As on Se's site in Li3AlSe3 (P2221) was studied in r²SCAN+rVV10, against HSE06's band edges, where its defect's donor level, below the conduction-band bottom equals 2.97 eV, its dopant acceptor level above the valence-band top equals 1.76 eV and its defect's deepest level, from the nearer band edge equals 1.76 eV.
Hydrogen in an interstitial position in rhenium sulfide selenide (F-43m, #216) was studied in r²SCAN+rVV10, against HSE06's band edges, where its defect's donor level, below the conduction-band bottom equals 1.07 eV, its interstitial hydrogen's acceptor level above the valence-band top equals 0.80 eV and its defect's deepest level, from the nearer band edge equals 0.27 eV.
Within r²SCAN, against HSE06's band edges, interstitial H in LiBa2CaBiI4 (Cmc21) is found to have a defect's donor level, below the conduction-band bottom of 0.69 eV, a defect's acceptor level, above the valence-band top of 0.68 eV, a defect's deepest level, from the nearer band edge of 0.68 eV and a formation energy of interstitial H⁺ at the valence-band top, from H2 gas of 0.67 eV.
Interstitial H in Rb2CuRhCl6 (P-3m1) was studied in r²SCAN+rVV10, against HSE06's band edges, where its defect's donor level, below the conduction-band bottom equals 1.07 eV, its defect's acceptor level, above the valence-band top equals 0.74 eV and its defect's deepest level, from the nearer band edge equals 0.74 eV.
Hydrogen in an interstitial position in CsYHgSe₃ (Cmcm, #63) was studied in r²SCAN+rVV10, against HSE06's band edges, where its defect's donor level, below the conduction-band bottom equals 0.76 eV, its defect's acceptor level, above the valence-band top equals 1.60 eV and its defect's deepest level, from the nearer band edge equals 0.76 eV.
Within r²SCAN+rVV10, against HSE06's band edges, hydrogen in an interstitial position in Cs₃Cu₃Nb₂Te₈ (C2/c, #15) is found to have a defect's donor level, below the conduction-band bottom of 0.94 eV, a defect's acceptor level, above the valence-band top of 0.85 eV and a defect's deepest level, from the nearer band edge of 0.85 eV.
Hydrogen in an interstitial position in Al₃As₂P (Cmc2₁, #36) was studied in r²SCAN, against HSE06's band edges, where its defect's donor level, below the conduction-band bottom equals 1.53 eV, its interstitial hydrogen's acceptor level above the valence-band top equals 0.96 eV and its defect's deepest level, from the nearer band edge equals 0.96 eV.